Relaxed structures from a DFT study of interstitial O at the coincidence interface of Si-terminated CoSi2(111) with Si-terminated 3C-SiC(111)

They can include metastable forms and reference structures, such as a clean host or a free molecule. Learned potentials proposed many of the starting structures, and made any amorphous part.

A slab (C52Co36OSi124, net moment 12.7 μB), relaxed in r2SCAN with the first 53 atoms held:
213
Lattice="11.2757 0 0 -5.6379 9.765 0 0 0 33.52" pbc="T T F"
Si 0.004 0 13.895
Si 6.061 1.487 14.012
Si 0.769 2.977 14.017
Si 3.901 3.776 14.012
Si 6.963 4.503 14.012
Si -1.332 5.278 14.03
Si 1.738 5.97 14.03
Si -3.438 7.615 14.017
Si -0.395 8.283 14.03
Si 2.681 8.939 14.017
Si 2.999 0.852 14.07
Si 9.044 2.168 14.07
Si 4.882 6.745 14.07
C 9.593 0.386 14.632
C 1.181 1.268 14.632
C -0.994 3.494 14.591
C 2.13 4.197 14.561
C -3.062 5.826 14.561
C 3.115 7.154 14.591
C 6.151 8.112 14.632
C -2.11 8.883 14.591
C 0.944 9.508 14.561
C 4.352 2.074 14.696
C 7.309 2.729 14.696
C 5.264 4.963 14.696
C 0.004 6.51 14.671
Si 5.642 3.255 16.244
Si 0.004 0 16.348
Si -1.45 3.329 16.417
Si 2.08 3.745 16.365
Si -3.429 6.095 16.365
Si 3.485 6.842 16.417
Si -2.024 9.36 16.417
Si 1.361 9.69 16.365
Si 0.004 6.51 16.596
Co 0.56 2.131 16.913
Co 3.724 2.077 16.869
Co 7.621 2.183 16.869
Co 5.58 5.505 16.869
Co -4.067 8.218 16.913
Co 3.518 9.182 16.913
Co -1.726 5.23 17.536
Co 1.977 5.653 17.536
Co -0.24 8.648 17.536
Si 2.005 0.775 17.835
Si 9.608 1.346 17.835
Si 5.312 7.645 17.835
Si 5.624 1.184 17.851
Si 0.259 4.25 17.872
Si 3.857 4.306 17.851
Si 7.444 4.276 17.851
Si -2.081 7.419 17.872
Si 1.834 7.861 17.872
Si 0.004 0 6.501
Si 3.04 0.754 6.5
Si 6.073 1.503 6.508
Si 9.109 2.253 6.5
Si 0.872 3.009 6.5
Si 3.908 3.757 6.508
Si 6.943 4.505 6.508
Si -1.298 5.259 6.495
Si 1.738 6.008 6.495
Si 4.776 6.759 6.5
Si -3.462 7.508 6.5
Si -0.429 8.263 6.495
Si 2.601 9.013 6.5
C 9.542 0.498 7.092
C 1.304 1.256 7.092
C 4.339 2.004 7.105
C 7.377 2.752 7.105
C -0.865 3.507 7.09
C 2.173 4.26 7.101
C 5.21 5.009 7.105
C -3.029 5.756 7.101
C 0.004 6.51 7.09
C 3.039 7.259 7.09
C 6.079 8.011 7.092
C -2.163 8.764 7.09
C 0.868 9.514 7.101
Si 9.54 0.494 8.995
Si 1.302 1.259 8.995
Si 4.335 2.006 9.008
Si 7.377 2.749 9.008
Si -0.866 3.507 8.993
Si 2.172 4.265 9.006
Si 5.213 5.011 9.008
Si -3.025 5.755 9.006
Si 0.004 6.51 8.994
Si 3.039 7.259 8.993
Si 6.083 8.011 8.995
Si -2.162 8.764 8.993
Si 0.864 9.51 9.006
C 4.766 0.251 9.622
C 7.804 0.99 9.616
C -0.442 1.755 9.595
C 2.599 2.515 9.616
C 5.642 3.255 9.615
C 8.681 3.999 9.622
C 0.433 4.761 9.608
C 3.478 5.516 9.622
C 6.522 6.26 9.616
C -1.726 7.013 9.609
C 1.304 7.756 9.608
C 4.345 8.502 9.595
C -3.891 9.273 9.595
Si 4.756 0.255 11.525
Si 7.801 0.972 11.515
Si -0.453 1.754 11.487
Si 2.584 2.526 11.515
Si 5.642 3.255 11.508
Si 8.683 3.988 11.525
Si 0.425 4.761 11.507
Si 3.487 5.523 11.525
Si 6.539 6.268 11.515
Si -1.722 7.02 11.507
Si 1.308 7.75 11.507
Si 4.351 8.493 11.487
Si -3.887 9.284 11.487
C 0.004 0 12.04
C 3.018 0.794 12.145
C 6.059 1.5 12.122
C 9.085 2.214 12.145
C 0.829 3.007 12.112
C 3.913 3.772 12.122
C 6.954 4.494 12.122
C -1.302 5.266 12.13
C 1.734 6.001 12.13
C 4.822 6.758 12.145
C -3.442 7.547 12.112
C -0.421 8.263 12.13
C 2.625 8.976 12.112
Si 0.163 2.142 19.316
Si 3.756 2.138 19.301
Si 7.549 2.182 19.303
Si 5.615 5.443 19.304
Si -3.858 8.555 19.316
Si 3.705 8.828 19.316
Si 1.87 5.362 19.683
Si -1.925 5.465 19.685
Si 0.056 8.704 19.684
Co 1.942 0.961 20.086
Co 5.68 1.137 20.126
Co 9.475 1.198 20.083
Co 3.783 4.279 20.125
Co 7.453 4.348 20.129
Co 1.936 7.579 20.147
Co 5.504 7.603 20.083
Co -0.037 4.294 20.157
Co -1.894 7.657 20.159
Si 7.59 0.06 20.933
Si 1.903 3.16 20.947
Si 7.428 6.541 20.932
Si -5.637 9.764 20.902
Si 3.811 0.046 21.008
Si 5.637 3.255 20.981
Si 9.336 3.278 20.992
Si 3.769 6.446 20.989
Si 0 6.509 21.007
Si 1.895 1.056 22.441
Si 9.415 1.106 22.44
Si 5.615 7.594 22.44
Si 5.653 1.101 22.476
Si 0.01 4.326 22.491
Si 3.77 4.321 22.474
Si 7.501 4.339 22.479
Si -1.874 7.615 22.494
Si 1.896 7.593 22.479
Co 7.537 0.004 23.205
Co 1.898 3.221 23.234
Co -3.765 6.522 23.206
Co 3.758 6.488 23.247
Co -5.633 9.763 23.2
Co 3.779 0.026 23.279
Co -1.886 3.267 23.25
Co 5.635 3.251 23.267
Co 0.01 6.51 23.255
Si -0.003 2.161 24.006
Si 7.523 2.166 24.038
Si -1.881 5.439 24.048
Si 5.643 5.428 24.038
Si -3.755 8.688 24.007
Si 3.76 8.669 24.008
Si 3.776 2.176 24.122
Si 1.878 5.406 24.053
Si 0.018 8.68 24.052
Si 1.88 3.231 25.535
Si -1.875 3.259 25.542
Si -3.755 6.517 25.518
Si 3.759 6.511 25.536
Si 5.601 9.741 25.504
Si 1.892 9.763 25.516
Si 3.755 0.006 25.559
Si 5.622 3.245 25.58
Si 0.012 6.51 25.553
Co 0.014 2.144 26.284
Co 7.526 2.18 26.322
Co -1.886 5.431 26.337
Co 1.882 5.388 26.342
Co 5.664 5.426 26.321
Co -3.771 8.699 26.286
Co -0.003 8.688 26.341
Co 3.746 8.671 26.295
Co 3.785 2.19 26.511
Si 5.738 1.049 26.989
Si 9.396 1.079 26.96
Si -0.021 4.33 26.972
Si 7.538 4.346 26.988
Si 3.79 4.445 26.993
Si -1.886 7.593 26.973
Si 1.878 7.578 27.004
Si 5.634 7.596 26.96
Si 1.77 1.015 27.121
O 2.862 1.657 28.111
